Computed values

Pb5SnTe6 (C2/m), (010) surface, 13.6 Å film
functional: PBEsol
ionization energy: 4.52 eV

orthorhombic CaPbO$_3$(100), 5.9 Å thick film
functional: LDA
ionization energy: 5.84 eV

TlGeSbBr6 (P312), (11-20) surface, 7.1 Å film
functional: N12
ionization energy: 6.00 eV

Li$_2$O(001) (P4$_2$/mnm), 4.6 Å thick film
functional: mTASK
ionization energy: 4.51 eV

EuH2 (Pnma), (010) surface, 5.4 Å film
functional: PBEsol
ionization energy: 1.93 eV

Zr$_3$S$_2$Se$_3$Te (Cm), two-dimensional crystal, 1 layer thick
functional: mBEEF
ionization energy: 5.61 eV

Zn2NBr (Pna21), (100) surface, 15.5 Å film
functional: vdW-DF-cx
ionization energy: 5.60 eV

Li$_4$SeO$_5$(001) (C2/c), 11.6 Å thick film
functional: TASK
ionization energy: 5.59 eV

YCuOSe(100) (P4/nmm), 9.6 Å thick film
functional: HISS
ionization energy: 4.42 eV

InAl$_2$Sb$_3$(100) (C2), 13.3 Å thick film
functional: MS-PBEl
ionization energy: 4.78 eV

RbNaSe(100) (P4/nmm), 7.2 Å thick film
functional: PBEsol+D3(BJ)
ionization energy: 3.80 eV

Bi$_2$Ge$_2$O$_7$(110) (C2/m), 5.7 Å thick film
functional: EV93
ionization energy: 5.99 eV

Cs2SnBr4I2 (I4/mmm), (100) surface, 11.9 Å film
functional: PBEsol
ionization energy: 6.26 eV

ZnSi$_2$O$_5$(001) (Cmcm), 9.7 Å thick film
functional: LDA
ionization energy: 7.61 eV

GaF$_3$, film, in (10$\bar{1}$0) orientation,, ~7 Å thick, outermost F replaced by Br
functional: LDA
ionization energy: 7.72 eV

WMo$_2$SnS$_8$ (Pm), two-dimensional crystal, 1 layer thick
functional: mBEEF
ionization energy: 6.12 eV